Simulation summary

With DD-PBE0 on HSE06 geometries, we obtain for Ca on Zr's site next to Cl on O's site in monoclinic ZrO2 in P21/c (charge 0, spin 1/2, on the O site with 3 Zr at a mean 2.09 Å, about C1 symmetry, nucleus: O with 3 Zr at 2.06 to 2.18 Å, 2.44 Å from the atom with the most spin) (remark: this charge is never the stable one) an a_iso(¹⁷O) of -22.2 MHz, a ¹⁷O dipolar hyperfine coupling T (A∥ = a_iso + 2T) of -15.9 MHz and a Voronoi spin population of the atom of 0.092 electrons.

With r2SCAN molecular dynamics, we obtain for the recoil ejection of HfBr from the surface of hydroxylated monoclinic HfO2(001), with 7.6 bridging OH per nm², then modified (OH replaced by Br: 3.8 per nm²) (kick along the outward normal to the group HfBr as a whole with ligands that it shared with its neighbours, which has 5 Hf-O and 1 Br-Hf bonds to the surface and whose Hf lies 2.60 Å below the highest atom, 1.06 nm² cell at 0 K, one trajectory after a recoil of 11.91 eV, the departing fragment being the kicked atoms with any ligands that hung on them, less any that have broken away) (remark: may be off, as the trajectory didn't conserve energy well) an elevation gain of the departing fragment at 17.8 fs of 0.51 angstrom, an elevation gain of the departing fragment at 37.3 fs of 1.00 angstrom, an elevation gain of the departing fragment at 61.3 fs of 1.51 angstrom, an elevation gain of the departing fragment at 91.3 fs of 2.00 angstrom, an elevation gain of the departing fragment at 130.3 fs of 2.50 angstrom and an elevation gain of the departing fragment at 187.3 fs of 3.01 angstrom.

Calculations on the product complex of the gas-phase protolysis RuHCl3 + H2 → RuH2Cl2 + HCl (singlet) with ωB97X-D3(BJ) (remark: a ground state's spin is unsure) yield a relative entropy at 298 K and 1 bar (vs. separated reactants) of -96.7 J/(mol K).

Calculations on a 4-atom Re cluster on monolayer WS2 (lowest form found, unreacted with the surface) with HSE06+D3(BJ)//r2SCAN+rVV10 (remark: the same calculation in r2SCAN+rVV10 missed its lab check; the intact adatom is only metastable; rests on an intact structure that is metastable against reacting with the surface) yield an average adatom–adatom binding energy per atom of the cluster, isolated-adatom reference (positive = attractive) of 2.65 eV.

Calculations on a surface O atom (bonded to H and Si, and to Al of the adsorbate; donating an H bond to N; 0.1 Å below the adsorbate-free surface's top heavy atom) beside intact adsorbed AlMe2(OiPr) on β-Si3N4(0001) (6.0 OH/nm², 6.0 NH/nm²) (coverage 0.67 per nm²) with r2SCAN+rVV10 (remark: the surface is metastable, as it has a lower form) yield an oxygen–hydrogen bond length of 1.05 angstrom, an oxygen–silicon bond length of 1.67 angstrom, a d(O–Al_ads) of 1.91 angstrom and a H···N distance as donor D in D–H···N of 1.52 angstrom.

With DFT (r2SCAN), we obtain for C interstitial near the polar-face interfaces of SiO2 on 4H-SiC, model 3 (4.8 Å into the amorphous SiO2 from interface 1, the Si face, (0001), of 4H-SiC against SiO2, bonded to 1 O + 1 Si at charge +2, bonded to 1 O + 2 Si at charge -2) (remark: one site in one model; includes a wider rearrangement of the stack; the defect moves or rebonds away from this site; its depth differs with its charge; the same calculation in HSE06 missed its lab check) a +2/0 trap level above the valence band edge of 4H-SiC of 0.02 eV.

Calculations on aqueous [VO(H2PO4)(H2O)4]⁺ (distorted octahedral, doublet, ligand bound by 1 phosphoryl O, protonated at phosphoryl O ×2; ligand, in any protonation state: phosphate) with B3LYP-D4/C-PCM with no outer waters yield a bond distance d(O–H) for the H with the most positive atomic charge of 0.972 angstrom, a zero point energy E_ZP of 374.9 kJ/mol and a coordination number of V of 6.

Calculations on a parallel bilayer of MgBr2 on GaSe in AbbA AbC stacking (sites lettered from the bottom, anions in capitals, strained to a common lattice) with optB86b-vdW (remark: not checked against measurements; sensitive to the choice of valence shells) yield a ΔE_stack (reference: AbbA BcA) of 59.03 meV per unit cell and a perpendicular distance between facing atomic planes of neighbouring layers of 3.850 angstrom.

Calculations on AlF adsorbed on Rh(100) (1.16 nm² cell) with rev-vdW-DF2 (remark: not checked against measurements; lies above a mixture of thinner and denser layers in rev-vdW-DF2) yield a coverage-averaged adsorption energy at 5.2/nm², per adsorbate, negative when stable of -3.83 eV.

With transition-state theory on RPBE-D3(0) on r2SCAN+rVV10 geometries, we obtain for one F atom on free-standing monolayer h-BN with a single B vacancy whose 3 rim atoms are replaced by O (remark: not checked against measurements; bonds of the sheet break open; rough, by a factor of ten or more; no tunnelling) a log₁₀ of the rate in s⁻¹ of crossing the membrane's permeation barrier from the landing site (T = 25 °C) of -15.8 and a log₁₀ of the rate in s⁻¹ of crossing the membrane's permeation barrier from the landing site (T = 400 °C) of 0.0.

With transition-state theory on RPBE//r2SCAN+rVV10, we obtain for the reaction H(g) + F* → HF(g) (abstraction by a radical) at a surface Si atom on Si(111):F (1.15 nm² cell) (remark: r2SCAN+rVV10 missed its lab check on barriers) a decadic logarithm of the rate per available site in 1/s, from the gas phase over the barrier, at 1 Torr and 400 °C of 1.3, a decadic logarithm of the rate per available site in 1/s, from the gas phase over the barrier, at 1 Torr and 600 °C of 2.7, a decadic logarithm of the rate per available site in 1/s, from the gas phase over the barrier, at 1 Torr and 800 °C of 3.6 and a decadic logarithm of the rate per available site in 1/s, from the gas phase over the barrier, at 1 Torr and 1000 °C of 4.2.

Calculations on a Ga atom (bonded to 4 O at 1.82 to 1.87 Å) (the 3rd highest in coupling of 3 such) in amorphous InGaO_x (In/Ga = 1/5) (defect-free, quenched sample 4) with HSE06 on r2SCAN geometries (remark: such values missed their lab check; a learned potential made the glass; the sign means little, as η is near 1) yield a gallium-71 quadrupolar coupling C_Q of -12.8 MHz.

With DFT-LDA, we obtain for Sn-doped orthorhombic Pbcn Hf0.5Zr0.5O2 with 6.25% of cation sites doped (clamped to the polar phase's (001) plane at -2% biaxial strain, in its own lowest orientation, one quasi-random Hf15Zr15Sn2O64 cell) (remark: not checked against measurements) a shortest edge length of the pseudo-cubic unit cell of 4.896 angstrom, a second-longest pseudocubic lattice parameter of 5.097 angstrom and a longest pseudocubic lattice parameter of 5.625 angstrom.

Calculations on a substitutional silicon atom next to a native carbon interstitial (Si_C–C_i) in cubic diamond (carbon) (charge +1, C1 but nearly Cs symmetry, local vibrational mode: the 3rd highest of 3, mostly of atoms other than the defect's C) with DFT (r2SCAN) yield an E_kin(atom)/E_kin(mode) for one C at 1.30 Å from the defect C of 0.41, a mode kinetic energy fraction on the larger contributor of 2 nearby C atoms of 0.38, a normalised kinetic energy distribution (KED) weight of the C atom contributing less to the mode out of 2 nearby of 0.11 and a kinetic energy distribution (KED) fraction for the C atom in the defect of 0.03.

With DD-r2SCAN, we obtain for a nitrogen-on-oxygen substitution (NO) in anatase titanium dioxide (net spin 0 μB at charge +1 and 1 μB at charge 0, in a metastable form at charge +1) (remark: one charge is never the lowest (negative U); a lower electronic state was found; such values missed their lab check) a structural relaxation energy of the q = +1 state from the atomic positions of the q = 0 state of 0.81 eV, a Huang–Rhys factor on the q = +1 potential energy surface, starting from the q = 0 structure of 16, an effective mode energy in charge state +1, one-dimensional +1/0 configuration coordinate of 41 meV, a structural relaxation energy of the q = 0 state from the atomic positions of the q = +1 state of 0.99 eV, a Huang–Rhys factor on the q = 0 potential energy surface, starting from the q = +1 structure of 18 and an effective mode energy in charge state 0, one-dimensional +1/0 configuration coordinate of 48 meV.

With RPBE, we obtain for an intact Hf-O bond near the interface of amorphous HfO2 on single-layer WS2 (2.2 Å into the amorphous HfO2 from interface 1, total charge 0, reaction: Hf-O + HF → Hf-F + H-O) (remark: one path at one site in one model; the start was held apart, and is no minimum; a doubtful saddle; no saddle lies above both ends; not checked against measurements) an activation barrier in the forward direction of 0.00 eV.